First-principles data

monoclinic Ga2O3, Sb_Ga center, octahedral Ga site, neutral charge state, defect concentration 1 × 10²⁰ cm⁻³
functional: PBEsol (partly with r²SCAN force constants) + T-matrix and Boltzmann transport
remark: the same calculation in r2SCAN missed its lab check; the longest shear waves are probably too slow
average phonon-defect relaxation rate 1/τ at 1 THz, mass mismatch only: 0.056 ns⁻¹

4H-SiC [P63mc, No. 186], Ti_C center, 4H polytype, hexagonal C site, charge state +2, Ti relaxed off-center, resembling a vacancy-interstitial pair, free-carrier scattering neglected, defect concentration 1×10²⁰ cm⁻³
functional: PBEsol (partly with r²SCAN force constants) + T-matrix and Boltzmann transport
remark: the same calculation in r2SCAN missed its lab check on dopants that give free carriers; from a small supercell, whose images affect the defect strongly
average phonon-defect relaxation rate 1/τ at 2 THz, mass mismatch only: 0.15 ns⁻¹
average phonon-defect relaxation rate 1/τ at 3 THz, mass mismatch only: 0.85 ns⁻¹
average phonon-defect relaxation rate 1/τ at 4 THz, mass mismatch only: 3.4 ns⁻¹
average phonon-defect relaxation rate 1/τ at 6 THz, mass mismatch only: 40 ns⁻¹
average phonon-defect relaxation rate 1/τ at 8 THz, mass mismatch only: 86 ns⁻¹
average phonon-defect relaxation rate 1/τ at 12 THz, mass mismatch only: 40 ns⁻¹

GaInZnO4 [R3m, No. 160], Sc_In center, ordered structure, neutral charge state, defect concentration 1×10²⁰ cm⁻³
functional: HSE06 (partly with r²SCAN force constants) + T-matrix and Boltzmann transport
remark: the same calculation in r2SCAN missed its lab check; the real, disordered material conducts heat much less well
average phonon-defect relaxation rate 1/τ at 0.5 THz, mass mismatch only: 0.0052 ns⁻¹
average phonon-defect relaxation rate 1/τ at 1 THz, mass mismatch only: 0.078 ns⁻¹
average phonon-defect relaxation rate 1/τ at 1.5 THz, mass mismatch only: 0.41 ns⁻¹
average phonon-defect relaxation rate 1/τ at 2 THz, mass mismatch only: 1.0 ns⁻¹
average phonon-defect relaxation rate 1/τ at 3 THz, mass mismatch only: 11 ns⁻¹
average phonon-defect relaxation rate 1/τ at 4 THz, mass mismatch only: 17 ns⁻¹

wurtzite AlN [P63mc], C on N's site, charge -1, no free-carrier scattering, 1e20 defects/cm³
functional: PBEsol (partly with r²SCAN force constants) + T-matrix and Boltzmann transport
remark: the same calculation in r2SCAN missed its lab check on dopants that give free carriers; the change in the bonds probably reaches beyond the atoms calculated
average phonon-defect relaxation rate 1/τ at 2 THz, mass mismatch only: 0.00070 ns⁻¹
average phonon-defect relaxation rate 1/τ at 3 THz, mass mismatch only: 0.0035 ns⁻¹
average phonon-defect relaxation rate 1/τ at 4 THz, mass mismatch only: 0.011 ns⁻¹
average phonon-defect relaxation rate 1/τ at 6 THz, mass mismatch only: 0.066 ns⁻¹
average phonon-defect relaxation rate 1/τ at 8 THz, mass mismatch only: 0.25 ns⁻¹
average phonon-defect relaxation rate 1/τ at 12 THz, mass mismatch only: 0.16 ns⁻¹

bixbyite In2O3 [Ia-3, No. 206], Pt_In center, 1 × 10²⁰ cm⁻³ defects in the +1 charge state on S6 indium sites, excluding phonon scattering by free carriers
functional: HSE06 (partly with r²SCAN force constants) + T-matrix and Boltzmann transport
remark: the same calculation in r2SCAN missed its lab check on dopants that give free carriers
average phonon-defect relaxation rate 1/τ at 0.5 THz, mass mismatch only: 0.0074 ns⁻¹
average phonon-defect relaxation rate 1/τ at 1 THz, mass mismatch only: 0.13 ns⁻¹
average phonon-defect relaxation rate 1/τ at 1.5 THz, mass mismatch only: 0.87 ns⁻¹
average phonon-defect relaxation rate 1/τ at 2 THz, mass mismatch only: 4.8 ns⁻¹
average phonon-defect relaxation rate 1/τ at 3 THz, mass mismatch only: 36 ns⁻¹
average phonon-defect relaxation rate 1/τ at 4 THz, mass mismatch only: 26 ns⁻¹

zinc-blende GaAs, Pt_Ga center, [defect] = 1×10²⁰ cm⁻³, q = -1, ignoring scattering from mobile carriers
functional: r²SCAN + T-matrix and Boltzmann transport
remark: this method missed its lab check on dopants that give free carriers; rough, as its electronic state depends on the k-points; sensitive to a small gap between the defect's levels
average phonon-defect relaxation rate 1/τ at 0.5 THz, mass mismatch only: 0.039 ns⁻¹
average phonon-defect relaxation rate 1/τ at 1 THz, mass mismatch only: 1.1 ns⁻¹
average phonon-defect relaxation rate 1/τ at 1.5 THz, mass mismatch only: 23 ns⁻¹
average phonon-defect relaxation rate 1/τ at 2 THz, mass mismatch only: 62 ns⁻¹
average phonon-defect relaxation rate 1/τ at 3 THz, mass mismatch only: 24 ns⁻¹
average phonon-defect relaxation rate 1/τ at 4 THz, mass mismatch only: 9.0 ns⁻¹

zinc-blende InP, Ca_In center, [defect] = 1×10²⁰ cm⁻³, q = -1, ignoring scattering from mobile carriers
functional: PBEsol (partly with r²SCAN force constants) + T-matrix and Boltzmann transport
remark: the same calculation in r2SCAN missed its lab check on dopants that give free carriers
average phonon-defect relaxation rate 1/τ at 0.5 THz, mass mismatch only: 0.024 ns⁻¹
average phonon-defect relaxation rate 1/τ at 1 THz, mass mismatch only: 0.48 ns⁻¹
average phonon-defect relaxation rate 1/τ at 1.5 THz, mass mismatch only: 3.9 ns⁻¹
average phonon-defect relaxation rate 1/τ at 2 THz, mass mismatch only: 24 ns⁻¹
average phonon-defect relaxation rate 1/τ at 3 THz, mass mismatch only: 69 ns⁻¹

wurtzite ZnO, Nb_Zn center, [defect] = 1×10²⁰ cm⁻³, q = +3, ignoring scattering from mobile carriers
functional: PBEsol (partly with r²SCAN force constants) + T-matrix and Boltzmann transport
remark: the same calculation in r2SCAN missed its lab check on dopants that give free carriers; the change in the bonds probably reaches beyond the atoms calculated; the longest shear waves are probably too slow
average phonon-defect relaxation rate 1/τ at 0.5 THz, mass mismatch only: 0.0023 ns⁻¹
average phonon-defect relaxation rate 1/τ at 1 THz, mass mismatch only: 0.038 ns⁻¹

zinc-blende GaP [F-43m], Sn on Ga's site, charge +1, no free-carrier scattering, 1e20 defects/cm³
functional: HSE06 (partly with r²SCAN force constants) + T-matrix and Boltzmann transport
remark: the same calculation in r2SCAN missed its lab check on dopants that give free carriers
average phonon-defect relaxation rate 1/τ at 0.5 THz, mass mismatch only: 0.0045 ns⁻¹
average phonon-defect relaxation rate 1/τ at 1 THz, mass mismatch only: 0.089 ns⁻¹
average phonon-defect relaxation rate 1/τ at 1.5 THz, mass mismatch only: 0.69 ns⁻¹
average phonon-defect relaxation rate 1/τ at 2 THz, mass mismatch only: 4.8 ns⁻¹
average phonon-defect relaxation rate 1/τ at 3 THz, mass mismatch only: 33 ns⁻¹

wurtzite GaN [P63mc, No. 186], O_N center, [defect] = 1×10²⁰ cm⁻³, q = +1, ignoring scattering from mobile carriers
functional: PBEsol (partly with r²SCAN force constants) + T-matrix and Boltzmann transport
remark: the same calculation in r2SCAN missed its lab check on dopants that give free carriers
average phonon-defect relaxation rate 1/τ at 1 THz, mass mismatch only: 3.8e-05 ns⁻¹
average phonon-defect relaxation rate 1/τ at 1.5 THz, mass mismatch only: 0.00019 ns⁻¹
average phonon-defect relaxation rate 1/τ at 2 THz, mass mismatch only: 0.00060 ns⁻¹
average phonon-defect relaxation rate 1/τ at 3 THz, mass mismatch only: 0.0030 ns⁻¹
average phonon-defect relaxation rate 1/τ at 4 THz, mass mismatch only: 0.013 ns⁻¹
average phonon-defect relaxation rate 1/τ at 6 THz, mass mismatch only: 0.016 ns⁻¹

alpha-Al2O3 [R-3c, No. 167], Mn_Al center, q = +1, S = 3/2, without phonon–carrier scattering, n_def = 1×10²⁰ cm⁻³
functional: HSE06 (partly with r²SCAN force constants) + T-matrix and Boltzmann transport
remark: the same calculation in r2SCAN missed its lab check on dopants that give free carriers; leaves out scattering by the defect's spin or reorientation
average phonon-defect relaxation rate 1/τ at 2 THz, mass mismatch only: 0.087 ns⁻¹
average phonon-defect relaxation rate 1/τ at 3 THz, mass mismatch only: 0.54 ns⁻¹
average phonon-defect relaxation rate 1/τ at 4 THz, mass mismatch only: 2.3 ns⁻¹
average phonon-defect relaxation rate 1/τ at 6 THz, mass mismatch only: 39 ns⁻¹
average phonon-defect relaxation rate 1/τ at 8 THz, mass mismatch only: 69 ns⁻¹
average phonon-defect relaxation rate 1/τ at 12 THz, mass mismatch only: 32 ns⁻¹

zinc-blende AlP [F-43m, No. 216], W_Al center, q = +1, S = 2/2, without phonon–carrier scattering, n_def = 1×10²⁰ cm⁻³
functional: HSE06 (partly with r²SCAN force constants) + T-matrix and Boltzmann transport
remark: the same calculation in r2SCAN missed its lab check on dopants that give free carriers; leaves out scattering by the defect's spin or reorientation
average phonon-defect relaxation rate 1/τ at 1 THz, mass mismatch only: 1.7 ns⁻¹
average phonon-defect relaxation rate 1/τ at 1.5 THz, mass mismatch only: 18 ns⁻¹
average phonon-defect relaxation rate 1/τ at 2 THz, mass mismatch only: 280 ns⁻¹
average phonon-defect relaxation rate 1/τ at 3 THz, mass mismatch only: 100 ns⁻¹
average phonon-defect relaxation rate 1/τ at 4 THz, mass mismatch only: 65 ns⁻¹
average phonon-defect relaxation rate 1/τ at 6 THz, mass mismatch only: 65 ns⁻¹